amorphous In-Ga-Zn oxide (In:Ga:Zn = 2:1:2), Zn atom (bonded to 4 O; 2.28 Å from the defect) at interstitial H (charge -1; as a hydroxyl; nearest metals Zn at 2.3 Å, Ga at 2.5 Å, Ga at 2.5 Å, Zn at 2.6 Å and Zn at 2.8 Å) / HSE06 on r2SCAN geometries (remark: such values missed their lab check; a learned potential made the glass; metals trap two of the electrons, and in HSE06 such forms are almost never as stable as charge +1) / quadrupole coupling C_Q of ⁶⁷Zn: 21.2 MHz
amorphous oxide with a metal composition of In:Ga:Zn = 4:2:3, Ga atom (bonded to 5 O at 1.88 to 2.04 Å), defect-free quenched configuration #4 / LAK on r2SCAN geometries (remark: such values missed their lab check; a learned potential made the glass) / quadrupole coupling C_Q of ⁷¹Ga: 9.5 MHz
gas-phase dissociative electron attachment e⁻ + AlMeEt → AlMe + C2H5⁻ / PBE0-D3(BJ)//ωB97X-D3(BJ) (remark: not checked against measurements) / thermochemical threshold energy at 0 K: 2.10 eV
Si-doped monoclinic ZrO2 (P21/c) with 18.8% of cation sites substituted, relaxed lattice parameters and positions (zero stress), one Zr26Si6O64 SQS, no configurational averaging / PBEsol (remark: not checked against measurements; the monoclinic phase is strongly distorted; a more distorted form of the stress-free monoclinic phase is lower) / shortest edge of the pseudocubic cell: 5.045 Å / middle edge of the pseudocubic cell: 5.062 Å / longest edge of the pseudocubic cell: 5.314 Å
S at the Σ9 (114)[1-10] symmetric tilt grain boundary in bcc Mo, interstitial, 4.75 solute atoms per nm² / r2SCAN (remark: the solute changed the boundary's structure) / shortest S-Mo distance: 2.34 Å / Bader charge of the S solute: -1.23 e / expansion normal to the boundary, relative to the clean one: 0.51 Å
the reaction SiN(CH3)2* + H* → HN(CH3)2* + Si* on Si-terminated NiSi2(111) / RPBE//rev-vdW-DF2 (remark: the saddle is only one stage's, and another may be higher; DFT didn't follow the whole path) / activation barrier from the separately adsorbed reactants: 0.74 eV
otherwise clean GaN(10-10) surface, reaction In(CH3)2* → InCH3* + CH3* (decomposition of an adsorbed fragment; the group's CH3 moves to a surface Ga atom that is three or more bonds from its site, and its In atom bonds to a surface N atom that is two bonds from its site) at two bonded surface atoms (Ga-H and N-In(CH3)2), periodic surface cell, 1.32 nm² / r2SCAN+rVV10 (remark: the surface rearranged as it relaxed) / Bader charge of the reacting Ga atom at the transition state: 1.62 e / Bader charge of the reacting N atom at the transition state: -1.66 e / Bader charge of the reacting In atom at the transition state: 1.41 e / Bader charge of the reacting C atom at the transition state: -0.50 e
dissociative electron attachment to gas-phase Ni(PF3) giving Ni⁻ + PF3 / r2SCAN-D4//ωB97X-D3(BJ) (remark: not checked against measurements; the double hybrid and the other functionals disagree) / thermochemical threshold energy at 0 K: 0.66 eV
the gas-phase dissociative electron attachment e⁻ + WF4Cl2 → WF4Cl⁻ + Cl / PBE0-D3(BJ)//ωB97X-D3(BJ) (remark: not checked against measurements) / thermochemical threshold energy at 0 K: 0.48 eV
the gas-phase insertion SiH4 + GeH2 → GeH3SiH3 / ωB97M-V//ωB97X-D3(BJ) / Eckart tunneling factor at the highest transition state (100 °C): 1 / Eckart tunneling factor at the highest transition state (200 °C): 1 / Eckart tunneling factor at the highest transition state (300 °C): 1 / Eckart tunneling factor at the highest transition state (400 °C): 1
gaseous Nb(O)H, name: hydridooxoniobium / ωB97X-D3(BJ) / Hirshfeld charge on the Nb atom: 0.59 e / Hirshfeld charge on the O atom: -0.40 e / Hirshfeld charge on the H atom: -0.19 e / Hirshfeld spin population on the Nb atom: 2.02 / Hirshfeld spin population on the O atom: -0.03 / Hirshfeld spin population on the H atom: 0.01
amorphous Al2O3 surface with an F coverage of 7.2 nm⁻², reaction Al* + 3 F* + 3 H2(g) → Al vacancy + AlH3(g) + 3 HF(g) at a top Al atom (originally bonded to 2 O and 2 F), 1.11 nm^2 surface supercell / RPBE//r2SCAN+rVV10 (remark: r2SCAN+rVV10 missed its lab check on which materials etch; one patch of a glass that a learned potential made; the surface is metastable, as it has a lower form) / overall reaction energy per atom removed: 6.55 eV
H2S adsorbed on a clean 4H-SiC (11-20) slab, non-dissociative adsorption, θ = 0.93 nm⁻² / RPA+rSE@PBEsol//r2SCAN+rVV10 (remark: this method missed its lab check; at best metastable, as a reacted form is lower in r2SCAN+rVV10) / adsorption energy (negative if bound): -1.08 eV
HfO2 in the tetragonal P42/nmc structure with Bi replacing 6.25% of the cations, charge-balanced by vacancies on 1.56% of the O sites, relaxed lattice parameters and positions (zero stress), one Hf30Bi2O63 SQS, no configurational averaging / LDA (remark: the same calculation in r2SCAN+rVV10 missed its lab check; the tetragonal cell is distorted, and is tetragonal only on average) / energy relative to the polar Pca21 phase: 33.9 meV per formula unit
Al8Mo3 [No. 12], 0.2 at.% excess Mo, monoclinic angle β = 101° / r2SCAN + transition-state theory with r2SCAN vibrations (remark: this method missed its lab check on diffusion in compounds; a lower path may exist) / Arrhenius activation energy at 300 °C of the net-transport (not tracer) diffusivity of whole formula units (along c): 2.88 eV / log10 of the net-transport (not tracer) diffusivity of whole formula units in cm²/s at 100 °C (along c): -43.0 / log10 of the net-transport (not tracer) diffusivity of whole formula units in cm²/s at 300 °C (along c): -29.4 / log10 of the net-transport (not tracer) diffusivity of whole formula units in cm²/s at 400 °C (along c): -25.7 / prefactor of the net-transport (not tracer) diffusivity of whole formula units (along c): 7e-05 cm²/s / activation volume of the net-transport (not tracer) diffusivity of whole formula units (along c): 0.80 atomic volumes
reduced-density amorphous InGaZnO4 (ρ = 4.75 g cm⁻³), Ga atom (bonded to 5 O at 1.83 to 2.15 Å), defect-free quenched configuration #7 / r2SCAN (remark: such values missed their lab check; a learned potential made the glass) / quadrupole coupling C_Q of ⁷¹Ga: 10.6 MHz / field-gradient asymmetry η: 0.55